First-principles data

Compound	Case	Functional	Remark	Shortest C–host distance [Å]	Number of nearest neighbours of C
an extra C atom in amorphous Ta50Si20N30	mean over cells, at the most stable site	r2SCAN	a most stable site has a host atom moved to another place, and a lower one may have been missed; a learned potential made the glass	2.11	6